- silver selenite (Ag2SeO3) (P21/c, monoclinic), interstitial O: r2SCAN with HSE06 band edges (remark: further charges may be stable) transition level above valence band (0/-2) 2.47 eV, transition level below conduction band (0/-2) 0.88 eV
- 4H-SiC (P63mc), P on C's site next to interstitial C: r²SCAN (remark: P_C–C_i(+3) has rearranged away from the named sites) binding energy (positive if they attract) (P_C(+1) + C_i(+2) → P_C–C_i(+3)) -0.96 eV
- LaAg(SeO4)2 (P-1), (001) surface, ending in O over O and O: r²SCAN filled surface states above valence top 0.40 eV, tensile surface stress averaged over directions 0.1 N/m
- Sr2Sc2(B2O5)(BO3)2 (P-1, triclinic), Mg atom occupying a Sc lattice site, in the growth that favours it most: r2SCAN with HSE06 band edges (remark: further charges may be stable) formation energy with Fermi level at valence band top (charge 0) 1.16 eV, formation energy with Fermi level at valence band top (charge -1) 2.87 eV
- InGeTe3 (P-31m, trigonal), O atom occupying a Te lattice site, in the growth that favours it most: r2SCAN+rVV10 with HSE06 band edges formation energy with Fermi level at valence band top (charge +2) 1.60 eV, formation energy with Fermi level at valence band top (charge 0) 1.54 eV, formation energy with Fermi level at valence band top (charge -1) 2.90 eV, formation energy with Fermi level at valence band top (charge -2) 3.70 eV
- zinc-blende GaAs (F-43m), As on Ga's site next to O on As's site: HSE06 binding energy (positive if they attract) (Fermi level at the valence band's top) 0.71 eV, binding energy (positive if they attract) (Fermi level at mid-gap) 1.87 eV, binding energy (positive if they attract) (between neutral defects) 1.75 eV
- γ′-tetracobalt nitride, (1 1 0) surface plane, Co2N-terminated, with 2 Co beneath and, on the other side, terminated by 2 Co, with Co2N beneath: r²SCAN mean surface energy 2.10 J/m², mean tensile surface stress averaged over directions 1.8 N/m
- YSc5In6 (Immm), (123) surface, ending in YSc5In6 over YSc5In6: r²SCAN moment within spheres of topmost atoms (Sc) 0.39 μB
- In12Ga4Ir2O15 (Pnn2, orthorhombic), O vacancy, site 4c at 0.2 0.56 0.23: r2SCAN with HSE06 band edges (remark: By its imaginary polar vibration the perfect crystal would distort at 0 K, and these numbers are for the undistorted form) transition level above valence band (+2/0) 1.45 eV, transition level below conduction band (+2/0) 0.94 eV
- ordered ScTe0.5Se0.5 (R3m, rhombohedral), (10-11) surface plane, Te-terminated, with Sc beneath and, on the other side, Se-terminated, with Sc beneath: r²SCAN mean surface energy 0.83 J/m², mean tensile surface stress averaged over directions 0.6 N/m
- Sr4MgFe3O12 (Im-3m, cubic), (1 1 0) surface plane, terminated by a half layer of O, with 2 O and Sr2Fe2O2 beneath and, on the other side, terminated by a half layer of O, with Sr2MgFeO2 beneath: r²SCAN mean surface energy 1.28 J/m², mean tensile surface stress averaged over directions 0.2 N/m
- As0.125Bi1.875S3 (Pnma, orthorhombic), random solid solution: r2SCAN+rVV10 energy of formation -0.43 eV per atom
- stibiocolumbite (NbSbO4), interstitial Sb, in the growth that favours it most: r2SCAN with HSE06 band edges (remark: further charges may be stable) formation energy with Fermi level at valence band top (charge +5) -6.69 eV, formation energy with Fermi level at valence band top (charge +4) -4.93 eV, formation energy with Fermi level at valence band top (charge +3) -3.90 eV, formation energy with Fermi level at valence band top (charge +2) -0.56 eV, formation energy with Fermi level at valence band top (charge +1) 2.07 eV
- Ca2GaNbO6 (C2/m, monoclinic), (1 1 1) surface plane, terminated by a half layer of O, with a half layer of O and O beneath: r²SCAN outer atoms move out from slab middle (O) -0.14 Å
- Ca2PtSnO6 (P21/c, monoclinic), N atom occupying an O lattice site, site 4e at 0.14 0.2 0.45, in the growth that favours it most: r2SCAN with HSE06 band edges formation energy with Fermi level in mid gap 4.05 eV
- Ag2BiSbSe4 (Imma), F on Se's site, site 8i at 0.24 0.25 0.0, in the growth that favours it most: r2SCAN with HSE06 band edges (remark: further charges may be stable) formation energy with Fermi level at valence band top (charge +1) 0.55 eV, formation energy with Fermi level at valence band top (charge -1) 1.81 eV